{"formula": "Cu(PF6)F", "sg": "Imma", "xc": "r²SCAN", "electron density of states mass [m_e]": 12, "effective density of conduction states at 300 K [per cm³]": 1.1e+21, "distance to the next conduction band of its spin [eV]": 4.38, "hole density of states mass [m_e]": 33, "effective density of valence states at 300 K [per cm³]": 4.7e+21, "distance to the next valence band of its spin [eV]": 0.58}
{"formula": "ScAlCr2S6", "sg": "R3", "xc": "r²SCAN", "electron density of states mass [m_e]": 1.5, "effective density of conduction states at 300 K [per cm³]": 4.8e+19, "distance to the next conduction band of its spin [eV]": 0.45, "distance to the conduction bottom of the other spin [eV]": 0.53, "hole mass [m_e]": 1.6, "hole density of states mass [m_e]": 0.99}
{"formula": "CsLu(SeO4)2", "sg": "P-3", "xc": "r²SCAN", "electron density of states mass [m_e]": 0.61, "effective density of conduction states at 300 K [per cm³]": 1.2e+19, "distance to the next conduction band [eV]": 1.15, "hole mass [m_e]": 12, "hole density of states mass [m_e]": 21, "effective density of valence states at 300 K [per cm³]": 2.4e+21}
{"formula": "BaCu2SnS4", "sg": "C2", "xc": "r²SCAN", "electron density of states mass [m_e]": 0.35, "effective density of conduction states at 300 K [per cm³]": 5.3e+18, "distance to the next conduction band [eV]": 0.97, "hole mass [m_e]": 1.9, "hole density of states mass [m_e]": 2.8, "effective density of valence states at 300 K [per cm³]": 1.1e+20}
{"formula": "Sr8Mg3FeMo4O24", "sg": "C2/m", "xc": "r2SCAN+U", "electron density of states mass [m_e]": 2.0, "effective density of conduction states at 300 K [per cm³]": 7.2e+19, "distance to the next conduction band of its spin [eV]": 0.04, "hole density of states mass [m_e]": 13, "effective density of valence states at 300 K [per cm³]": 1.1e+21, "distance to the next valence band of its spin [eV]": 1.29}
{"formula": "Rb2Pa(PO4)2", "sg": "P-3", "xc": "r²SCAN", "electron density of states mass [m_e]": 8.7, "effective density of conduction states at 300 K [per cm³]": 6.4e+20, "distance to the next conduction band of its spin [eV]": 0.00, "distance to the conduction bottom of the other spin [eV]": 0.23, "hole density of states mass [m_e]": 27, "effective density of valence states at 300 K [per cm³]": 3.6e+21}
{"formula": "C12H4F4I2N2", "sg": "P-1", "xc": "r2SCAN+rVV10", "electron density of states mass [m_e]": 5.4, "effective density of conduction states at 300 K [per cm³]": 3.1e+20, "distance to the next conduction band [eV]": 0.00, "hole mass [m_e]": 6.2, "hole density of states mass [m_e]": 3.7, "effective density of valence states at 300 K [per cm³]": 1.8e+20}
{"formula": "Dy5Tc2O12", "sg": "C2/m", "xc": "r²SCAN", "electron density of states mass [m_e]": 8.3, "effective density of conduction states at 300 K [per cm³]": 6e+20, "distance to the next conduction band of its spin [eV]": 0.94, "hole mass [m_e]": 4.5, "hole density of states mass [m_e]": 5.4, "effective density of valence states at 300 K [per cm³]": 3.2e+20}
{"formula": "LiYPaSe4", "sg": "Imma", "xc": "r2SCAN+rVV10", "electron density of states mass [m_e]": 1.6, "effective density of conduction states at 300 K [per cm³]": 5e+19, "distance to the next conduction band of its spin [eV]": 0.00, "hole density of states mass [m_e]": 23, "effective density of valence states at 300 K [per cm³]": 2.8e+21, "distance to the next valence band of its spin [eV]": 0.00}
{"formula": "C15H15Br2NO4", "sg": "P-1", "xc": "r2SCAN+rVV10", "electron density of states mass [m_e]": 7.7, "effective density of conduction states at 300 K [per cm³]": 5.3e+20, "distance to the next conduction band [eV]": 0.01, "hole mass [m_e]": 11, "hole density of states mass [m_e]": 7.2, "effective density of valence states at 300 K [per cm³]": 4.9e+20}
{"formula": "C7H3F3O2", "sg": "P2_1/c", "xc": "r2SCAN+rVV10", "electron density of states mass [m_e]": 5.6, "effective density of conduction states at 300 K [per cm³]": 3.4e+20, "distance to the next conduction band [eV]": 0.00, "hole mass [m_e]": 5.2, "hole density of states mass [m_e]": 6.4, "effective density of valence states at 300 K [per cm³]": 4.1e+20}
{"formula": "Ca3P3N7", "sg": "P2/c", "xc": "r²SCAN", "electron density of states mass [m_e]": 1.5, "effective density of conduction states at 300 K [per cm³]": 4.4e+19, "distance to the next conduction band [eV]": 0.58, "hole mass [m_e]": 1.6, "hole density of states mass [m_e]": 3.4, "effective density of valence states at 300 K [per cm³]": 1.6e+20}
{"formula": "rhombohedral CrCl3", "sg": "R-3", "xc": "r2SCAN+U+rVV10", "electron density of states mass [m_e]": 9.8, "effective density of conduction states at 300 K [per cm³]": 7.7e+20, "distance to the next conduction band of its spin [eV]": 0.00, "distance to the conduction bottom of the other spin [eV]": 0.93, "hole mass [m_e]": 3.4, "hole density of states mass [m_e]": 5.2}
{"formula": "FrZnVP6O18", "sg": "P1", "xc": "r2SCAN+U", "electron density of states mass [m_e]": 10, "effective density of conduction states at 300 K [per cm³]": 8.5e+20, "distance to the next conduction band of its spin [eV]": 1.87, "distance to the conduction bottom of the other spin [eV]": 1.24, "hole mass [m_e]": 22, "hole density of states mass [m_e]": 9.4}
{"formula": "KAu(SeO4)2", "sg": "C2/m", "xc": "r²SCAN", "electron density of states mass [m_e]": 6.2, "effective density of conduction states at 300 K [per cm³]": 3.9e+20, "distance to the next conduction band [eV]": 3.06, "hole mass [m_e]": 5.1, "hole density of states mass [m_e]": 12, "effective density of valence states at 300 K [per cm³]": 1e+21}
{"formula": "Cu6Fe2SnS8", "sg": "P-4m2", "xc": "r²SCAN", "electron density of states mass [m_e]": 2.0, "effective density of conduction states at 300 K [per cm³]": 7.3e+19, "distance to the next conduction band of its spin [eV]": 0.20, "distance to the conduction bottom of the other spin [eV]": 0.27, "hole mass [m_e]": 0.90, "hole density of states mass [m_e]": 1.2}
{"formula": "K2HgTiS4", "sg": "I-4", "xc": "r2SCAN+rVV10", "electron density of states mass [m_e]": 0.72, "effective density of conduction states at 300 K [per cm³]": 1.5e+19, "distance to the next conduction band [eV]": 0.83, "hole mass [m_e]": 2.0, "hole density of states mass [m_e]": 5.7, "effective density of valence states at 300 K [per cm³]": 3.4e+20}
{"formula": "Fr2PtH6", "sg": "Fm-3m", "xc": "r²SCAN", "electron density of states mass [m_e]": 2.6, "effective density of conduction states at 300 K [per cm³]": 1e+20, "distance to the next conduction band [eV]": 1.56, "hole mass [m_e]": 2.4, "hole density of states mass [m_e]": 11, "effective density of valence states at 300 K [per cm³]": 8.9e+20}
{"formula": "K2Cd(SeO4)2·2H2O", "sg": "P-1", "xc": "r²SCAN", "electron density of states mass [m_e]": 0.51, "effective density of conduction states at 300 K [per cm³]": 9.1e+18, "distance to the next conduction band [eV]": 1.40, "hole mass [m_e]": 7.2, "hole density of states mass [m_e]": 5.9, "effective density of valence states at 300 K [per cm³]": 3.6e+20}
{"formula": "GeVMoO6", "sg": "Pc", "xc": "r2SCAN+U", "electron density of states mass [m_e]": 4.1, "effective density of conduction states at 300 K [per cm³]": 2.1e+20, "distance to the next conduction band of its spin [eV]": 0.39, "hole mass [m_e]": 5.9, "hole density of states mass [m_e]": 6.3, "effective density of valence states at 300 K [per cm³]": 4e+20}
{"formula": "NaTlCa2Br6", "sg": "R3", "xc": "r2SCAN+rVV10", "electron density of states mass [m_e]": 0.84, "effective density of conduction states at 300 K [per cm³]": 1.9e+19, "distance to the next conduction band [eV]": 1.09, "hole mass [m_e]": 3.7, "hole density of states mass [m_e]": 5.8, "effective density of valence states at 300 K [per cm³]": 3.5e+20}
{"formula": "CsRb4P4", "sg": "C2/m", "xc": "r2SCAN+rVV10", "electron density of states mass [m_e]": 1.6, "effective density of conduction states at 300 K [per cm³]": 5.2e+19, "distance to the next conduction band of its spin [eV]": 1.11, "hole mass [m_e]": 1.6, "hole density of states mass [m_e]": 2.8, "effective density of valence states at 300 K [per cm³]": 1.2e+20}
{"formula": "Rb2LiGaCl6", "sg": "P-3m1", "xc": "r2SCAN+rVV10", "electron density of states mass [m_e]": 0.86, "effective density of conduction states at 300 K [per cm³]": 2e+19, "distance to the next conduction band [eV]": 2.89, "hole mass [m_e]": 2.1, "hole density of states mass [m_e]": 1.9, "effective density of valence states at 300 K [per cm³]": 6.6e+19}
{"formula": "Cs2H3AsSeO8", "sg": "P-1", "xc": "r²SCAN", "electron density of states mass [m_e]": 0.58, "effective density of conduction states at 300 K [per cm³]": 1.1e+19, "distance to the next conduction band [eV]": 0.98, "hole mass [m_e]": 29, "hole density of states mass [m_e]": 16, "effective density of valence states at 300 K [per cm³]": 1.5e+21}
{"formula": "Na5Mo2F13", "sg": "C2/m", "xc": "r2SCAN+U", "electron density of states mass [m_e]": 12, "effective density of conduction states at 300 K [per cm³]": 1.1e+21, "distance to the next conduction band of its spin [eV]": 0.27, "hole mass [m_e]": 22, "hole density of states mass [m_e]": 29, "effective density of valence states at 300 K [per cm³]": 3.9e+21}
{"formula": "MoSBr", "sg": "F-43m", "xc": "r²SCAN", "electron density of states mass [m_e]": 1.6, "effective density of conduction states at 300 K [per cm³]": 4.9e+19, "distance to the next conduction band [eV]": 0.76, "hole mass [m_e]": 14, "hole density of states mass [m_e]": 29, "effective density of valence states at 300 K [per cm³]": 3.9e+21}
{"formula": "Ca2Ag2IrO6", "sg": "C2/m", "xc": "r²SCAN", "electron density of states mass [m_e]": 5.6, "effective density of conduction states at 300 K [per cm³]": 3.3e+20, "distance to the next conduction band of its spin [eV]": 0.38, "hole mass [m_e]": 2.8, "hole density of states mass [m_e]": 3.0, "effective density of valence states at 300 K [per cm³]": 1.3e+20}
{"formula": "MgCd3S4", "sg": "P-43m", "xc": "r2SCAN+rVV10", "electron density of states mass [m_e]": 0.20, "effective density of conduction states at 300 K [per cm³]": 2.2e+18, "distance to the next conduction band [eV]": 1.79, "hole mass [m_e]": 1.0, "hole density of states mass [m_e]": 3.2, "effective density of valence states at 300 K [per cm³]": 1.4e+20}
{"formula": "BiMgO(AsO4)", "sg": "P-1", "xc": "r²SCAN", "electron density of states mass [m_e]": 2.0, "effective density of conduction states at 300 K [per cm³]": 7.2e+19, "distance to the next conduction band [eV]": 0.71, "hole mass [m_e]": 1.8, "hole density of states mass [m_e]": 3.0, "effective density of valence states at 300 K [per cm³]": 1.3e+20}
{"formula": "BiRuSe", "sg": "P2_1/c", "xc": "r²SCAN", "electron density of states mass [m_e]": 1.9, "effective density of conduction states at 300 K [per cm³]": 6.5e+19, "distance to the next conduction band [eV]": 0.00, "hole mass [m_e]": 0.69, "hole density of states mass [m_e]": 1.3, "effective density of valence states at 300 K [per cm³]": 3.5e+19}
{"formula": "Ba3MnHf2O9", "sg": "P-3m1", "xc": "r2SCAN+U", "electron density of states mass [m_e]": 11, "effective density of conduction states at 300 K [per cm³]": 9.5e+20, "distance to the next conduction band of its spin [eV]": 0.00, "hole mass [m_e]": 2.3, "hole density of states mass [m_e]": 6.4, "effective density of valence states at 300 K [per cm³]": 4.1e+20}
{"formula": "RbCoF3", "sg": "Pm-3m", "xc": "r2SCAN+U", "electron density of states mass [m_e]": 37, "effective density of conduction states at 300 K [per cm³]": 5.6e+21, "distance to the next conduction band of its spin [eV]": 0.77, "hole mass [m_e]": 13, "hole density of states mass [m_e]": 23, "effective density of valence states at 300 K [per cm³]": 2.7e+21}